HfZrO4 (space group Pc, No. 7), chromium-for-hafnium substitution (Cr(Hf)), polar orthorhombic phase, Hf and Zr in alternate (001) planes, charge 0, spin 1, about C1 symmetry, nucleus: Cr with 6 O at 1.79 to 2.15 Å, part of the defect and with the most spin
functional: HSE06
remark: transition-metal guests' couplings missed their lab check; the orbital term is left out, and may be large
isotropic ⁵³Cr hyperfine coupling constant: 28.7 MHz
anisotropic hyperfine constant b of ⁵³Cr (A∥ = a + 2b): -11.5 MHz

Si2N2O (space group Cmc21), Cr on Si's site, charge +1, spin 1/2, about C1 symmetry, nucleus: Cr with 1 O at 1.70 Å and 3 N at 1.75 to 1.77 Å, part of the defect and with the most spin
functional: PBEsol on HSE06 geometries
remark: transition-metal guests' couplings missed their lab check; the orbital term is left out, and may be large
isotropic ⁵³Cr hyperfine coupling constant: 20.5 MHz
anisotropic hyperfine constant b of ⁵³Cr (A∥ = a + 2b): -20.1 MHz